{"formula": "HfSi2C3 (100)", "sg": "Imm2", "case": "6.4 Å film", "xc": "DFT-r2SCAN", "ionisation energy [eV]": 4.48}
{"formula": "Si2GeO6", "sg": "C2", "xc": "HSEsol", "remark": "doubtful: it includes the strain energy of another functional's geometry", "mixing enthalpy with respect to P3221 SiO2 and P3221 GeO2 [meV per atom]": 7.250}
{"formula": "CdHg3ZnSe5 (100)", "sg": "Imm2", "case": "8.5 Å film", "xc": "DFT (LDA)", "ionisation energy [eV]": 5.48}
{"formula": "ordered GaAs0.25Sb0.75", "sg": "P-4m2", "case": "neutral Sb on the As site, 32-atom cell, from the pure elements", "xc": "DFT-HSE06", "remark": "doubtful: it includes the strain energy of another functional's geometry", "E_form [eV]": 0.29}
{"formula": "wurtzite BN", "case": "B-site Se, 1 in 24", "xc": "DFT-HSE06", "remark": "doubtful: it includes the strain energy of another functional's geometry", "ΔE_sub [eV]": 15.60}
{"formula": "Hf2GaN (11-20)", "sg": "R3m", "case": "4.8 Å film", "xc": "r2SCAN+D3(BJ)-ATM", "mean density of states in a window of roughly ±0.2 eV centred on EF [states/eV per atom]": 0.598}
{"formula": "LaFI2", "sg": "P63/mmc", "xc": "BLYP+D3(BJ)", "formation energy per atom [eV atom⁻¹]": -2.96}
{"formula": "Pd5Au2Cu", "sg": "Pbam", "case": "Li substituting for Pd (site 3 of 3), 1 in 20", "xc": "DFT-r2SCAN", "mean density of states in a window of roughly ±0.4 eV centred on EF [states/eV per atom]": 0.902}
{"formula": "Y6RuRh5", "sg": "Cmmm", "case": "(010) surface, 7.2 Å film", "xc": "r2SCAN+SOC", "remark": "doubtful: it includes the strain energy of another functional's geometry", "E_surf [J/m^2]": 1.47}
{"formula": "Bi3InSe6 (100)", "sg": "Cmc21", "case": "11.5 Å film", "xc": "PET-OMat-S+D3(BJ) (machine-learned potential)", "E_surf [J/m^2]": 0.50}
{"formula": "As2Se3", "case": "Se-site S (3-fold site) in a sheet, 1 in 27", "xc": "DFT-HSE06", "computed largest gap near EF [eV]": 1.239, "computed energy gap between occupied and unoccupied states [eV]": 1.239}
{"formula": "Ti3MoS4Se2Te2", "sg": "Cm", "xc": "HSEsol", "net spin moment [μB per atom]": 0.17}
{"formula": "Fe7Co", "sg": "I4/mmm", "case": "Fe-site Pt (site 1 of 3), 1 in 28", "xc": "DFT-PBEsol", "mean density of states in a window of roughly ±0.4 eV centred on EF [states/eV per atom]": 0.861, "spin polarization ratio near the Fermi energy [%]": 12.38, "total spin magnetic moment of the cell [Bohr magnetons]": 71.47, "maximum local spin moment [Bohr magnetons]": 2.567}
{"formula": "Pd7GaAs2 (100)", "sg": "I4/mmm", "case": "3.9 Å film", "xc": "DFT-r2SCAN", "mean density of states in a window of roughly ±0.2 eV centred on EF [states/eV per atom]": 0.543}
{"formula": "Zr3CoNi2Al3", "sg": "P-62m", "xc": "PET-OMat-S (machine-learned potential)", "bulk modulus [GPa]": 132}
{"formula": "HfSeH2", "sg": "R-3m", "case": "two-dimensional crystal, 1 layer", "xc": "r2SCAN+D3(BJ)", "ionisation energy [eV]": 5.83}
{"formula": "NaYCoWO6", "sg": "P21", "case": "neutral Y on the Na site, 40-atom cell, from the pure elements", "xc": "DFT (LDA)", "remark": "doubtful: it includes the strain energy of another functional's geometry", "E_form [eV]": -3.78}
{"formula": "La2Zn2AlIn", "sg": "Cm", "xc": "DFT-r2SCAN", "computed band gap Eg [eV]": 0.00}
{"formula": "InAl2PSb2 (11-20)", "sg": "P3m1", "case": "4.3 Å film", "xc": "DFT-r2SCAN", "conduction band minimum below the vacuum level [eV]": 3.61}
{"formula": "BeP2", "sg": "P21/c", "case": "(001) surface, 3.4 Å film", "xc": "DFT-r2SCAN", "E_surf [J/m^2]": 0.84}
{"formula": "TaRuSi (010)", "sg": "Pnma", "case": "7.7 Å film", "xc": "PET-MAD-S 1.6 (machine-learned potential)", "E_surf [J/m^2]": 3.04}
{"formula": "HfZr2Ni4Ge2Si2", "sg": "Immm", "xc": "PET-OMat-S (machine-learned potential)", "transverse elastic wave velocity in the polycrystal [km/s]": 3.281, "Debye temperature from elastic wave velocities [K]": 443.6}
{"formula": "CaRuGa2", "sg": "Pnma", "case": "(001) surface, 8.8 Å film", "xc": "DFT-HSE06", "remark": "doubtful: it includes the strain energy of another functional's geometry", "E_surf [J/m^2]": 1.30}
{"formula": "Mg4Pt2Ga3 (100)", "sg": "C2/m", "case": "13.6 Å film", "xc": "DFT (LDA)", "remark": "doubtful: it includes the strain energy of another functional's geometry", "E_surf [J/m^2]": 1.17}
{"formula": "Sc5Sb4Se (010)", "sg": "Immm", "case": "8.6 Å film", "xc": "DFT-HSE06", "remark": "doubtful", "mean density of states in a window of roughly ±0.2 eV centred on EF [states/eV per atom]": 0.266}
{"formula": "Ti6O", "sg": "C2/m", "case": "B substituting for O, 1 in 4", "xc": "OFR2", "remark": "doubtful: it includes the strain energy of another functional's geometry", "ΔE_sub [eV]": 5.67}
{"formula": "Ti8Ta6Al", "sg": "R-3", "xc": "PET-MAD-S 1.6 (machine-learned potential)", "Hill shear modulus [GPa]": 41.59, "polycrystalline Young's modulus (Hill) [GPa]": 112.6, "single-crystal elastic constant C11 [GPa]": 196.4, "single-crystal elastic constant C12 [GPa]": 109.0, "single-crystal elastic constant C13 [GPa]": 86.41, "single-crystal elastic constant C33 [GPa]": 200.8}
{"formula": "Na3NpO4", "sg": "Fmmm", "xc": "PBEsol+SOC", "remark": "doubtful: the moment doesn't fit the electron count, so bands are partly filled on this k-mesh", "maximum local spin moment [Bohr magnetons]": 1.774, "maximum absolute local orbital moment [Bohr magnetons]": 1.363}
{"formula": "Ta3NbB4", "sg": "Pm-3m", "xc": "MS-PBEl", "volume per atom [Å^3/atom]": 12.0}
{"formula": "Na3Sr3P2Sb", "sg": "P31m", "case": "P-site Si, 1 in 6", "xc": "DFT-PBEsol", "total spin magnetic moment of the cell [Bohr magnetons]": 0.925, "maximum local spin moment [Bohr magnetons]": 0.147}
{"formula": "YGa6", "sg": "P4/nbm", "case": "neutral Ga vacancy (3-fold site), 28-atom cell, Ga-rich", "xc": "DFT-PBEsol", "E_form [eV]": 1.12}
{"formula": "La5Ta2O12", "sg": "C2/m", "xc": "DFT-r2SCAN", "mass per unit volume [g/cm^3]": 6.998, "average nearest-neighbor distance ⟨dNN⟩ [angstrom]": 2.204, "a-axis lattice constant [angstrom]": 13.00, "cell length b [angstrom]": 6.098, "unit cell dimension c [angstrom]": 7.827, "conventional unit cell angle β [degrees]": 107.3}